* A15 Mo₃Ge, (110)-oriented surface: r2SCAN meta-GGA electron work function 4.56 eV
* Mo5Ge3 (I4/mcm), (101) surface: r2SCAN meta-GGA electron work function 4.41 eV
* monoclinic SnPr₃Te₂ (C2/c), (131)-oriented surface: r2SCAN+rVV10 electron work function 3.32 eV
* tetragonal Al₇Cu₂Rh (P4/mnc), (111)-oriented surface: r2SCAN meta-GGA electron work function 4.24 eV
* hexagonal NbScN₂ (P6₃/mmc), (101̄3)-oriented surface: r2SCAN meta-GGA electron work function 2.93 eV
* rhombohedral Ru₄Ti₃Si (R3̄m), (123̄8)-oriented surface: r2SCAN meta-GGA electron work function 3.86 eV
* Yb3Sn5 (Cmcm), (112) surface: r2SCAN meta-GGA electron work function 3.95 eV
* orthorhombic Mn₂MoB₄ (Immm), (110)-oriented surface: r2SCAN meta-GGA electron work function 4.73 eV
* TiSBr (Pmmn), (001) surface: r2SCAN+rVV10 electron work function 5.32 eV
* tetragonal Nb₅Ge₃, (101)-oriented surface: r2SCAN meta-GGA electron work function 4.02 eV
* tetragonal Cr₂ThSi₂C (P4/mmm), (001)-oriented surface: DFT (PBEsol) electron work function 2.78 eV
* tetragonal WNb₂Si₂ (P4/mbm), (221)-oriented surface: r2SCAN meta-GGA electron work function 4.38 eV
* hexagonal Ga₃CaBa₃ (P6₃/mmc), (415̄0)-oriented surface: r2SCAN meta-GGA electron work function 2.30 eV
* La4Te2I3 (P-3m1), (0001) surface: r2SCAN+rVV10 electron work function 3.74 eV
* Ni2TiIn (Fm-3m), (331) surface, no spin: r2SCAN meta-GGA electron work function 4.04 eV
* tetragonal Cu₂Ni₅Mo (I4/mmm), (114)-oriented surface, no spin: r2SCAN meta-GGA electron work function 5.02 eV
* hexagonal Ga₃CuTi₅ (P6₃/mcm), (112̄2)-oriented surface: r2SCAN meta-GGA electron work function 4.14 eV
* C15 Co₂Zr, (311)-oriented surface: r2SCAN meta-GGA electron work function 4.07 eV
* La2BiO2 (I4/mmm), (101) surface: r2SCAN meta-GGA electron work function 3.57 eV
* TmLu2Fe9 (R-3m), (0001) surface: r2SCAN meta-GGA electron work function 3.09 eV
* Hf3Sn (I4/mmm), (112) surface: r2SCAN meta-GGA electron work function 4.13 eV
* orthorhombic In₄IrCa (Pmma), (012)-oriented surface: r2SCAN meta-GGA electron work function 4.02 eV
* monoclinic CaSr₂Ge₂N₂ (P2₁/m), (101)-oriented surface: r2SCAN meta-GGA electron work function 2.63 eV
* orthorhombic NiNbSi (Pnma), (001)-oriented surface, no spin: r2SCAN meta-GGA electron work function 4.12 eV